Simulation summary

Within r²SCAN+rVV10 with HSE06 band edges, cubic C (100) grown on Tl2O (0001) is found to have a valence offset (film less substrate) of -0.11 eV and a conduction offset (film less substrate) of 4.28 eV.

Within r²SCAN+rVV10 with HSE06 band edges, InGaP2 (100) [zincblende (110)] grown on PbS (100) (remark: this method missed its lab check) is found to have a valence offset (film less substrate) of -0.17 eV and a conduction offset (film less substrate) of 1.31 eV.

AlInP2 (001) [zincblende (100)] grown on MgGeP2 (001), lattice match 2 was studied in DFT-HSE06 (remark: not checked against measurements), where its valence offset (film less substrate) equals 0.03 eV and its conduction offset (film less substrate) equals 0.13 eV.

MgAl2Se4 (0001) grown on Bi2Te2Se (0001) was studied in r²SCAN+rVV10 with HSE06 band edges (remark: this method missed its lab check), where its valence offset (film less substrate) equals 0.07 eV and its conduction offset (film less substrate) equals 1.79 eV.

CuBr (100) grown on GaAs (100), lattice match 2 was studied in r²SCAN+rVV10 with HSE06 band edges (remark: not checked against measurements), where its valence offset (film less substrate) equals -0.06 eV. As measured, the interface of GaAs with CuBr has a valence band offset of 0.85 eV (in size, photoemission).

Within r²SCAN+rVV10 with HSE06 band edges, CdGeAs2 (101) grown on AgInS2 (101), lattice match 2 (remark: this method missed its lab check) is found to have a valence offset (film less substrate) of 0.55 eV and a conduction offset (film less substrate) of -0.45 eV.

ZnSnSb2 (100) grown on GaSb (100), lattice match 2 was studied in r²SCAN+rVV10 with HSE06 band edges (remark: not checked against measurements), where its valence offset (film less substrate) equals 0.06 eV and its conduction offset (film less substrate) equals -0.19 eV.

I-42d MgGeAs2(001) on F-43m InAs(100) was studied in r²SCAN+rVV10 (remark: not checked against measurements), where its valence offset (film less substrate) equals -0.22 eV.

Bi2OS2 (001) grown on ZnAl2Se4 (100) was studied in r²SCAN+rVV10 with HSE06 band edges, where its valence offset (film less substrate) equals 1.13 eV and its conduction offset (film less substrate) equals -1.44 eV.

ZnAs (010) grown on Gd3BiO3 (100) was studied in r²SCAN+rVV10 with HSE06 band edges (remark: 4f levels left out), where its valence offset (film less substrate) equals -1.01 eV and its conduction offset (film less substrate) equals -0.73 eV.

CsPbCl3 (100) grown on LaCuOS (001) was studied in r²SCAN+rVV10 with HSE06 band edges (remark: this method missed its lab check), where its valence offset (film less substrate) equals 0.07 eV and its conduction offset (film less substrate) equals -1.45 eV.

AlGaAs2 (001) [zincblende (100)] grown on PtP2 (100) was studied in r²SCAN+rVV10 with HSE06 band edges (remark: this method missed its lab check), where its valence offset (film less substrate) equals -0.54 eV.

Within r²SCAN+rVV10 with HSE06 band edges, R-3m GeSb2Te4(0001) on F-43m AlSb(111)B (remark: this method missed its lab check) is found to have a valence offset (film less substrate) of -0.18 eV and a conduction offset (film less substrate) of -1.61 eV.

Within r²SCAN+rVV10 with HSE06 band edges, Ba2NF (10-14) grown on MgAl2O4 (100) (remark: this method missed its lab check) is found to have a valence offset (film less substrate) of 3.34 eV and a conduction offset (film less substrate) of -2.09 eV.

InN (0001)A grown on RbHoS2 (0001) was studied in r²SCAN+rVV10 with HSE06 band edges (remark: 4f levels left out), where its valence offset (film less substrate) equals -1.23 eV and its conduction offset (film less substrate) equals -3.70 eV.

Within r²SCAN+rVV10 with HSE06 band edges, Ba2ZnN2 (110) grown on Zn2SnO4 (001) [spinel (100)] is found to have a valence offset (film less substrate) of 2.62 eV and a conduction offset (film less substrate) of 0.99 eV.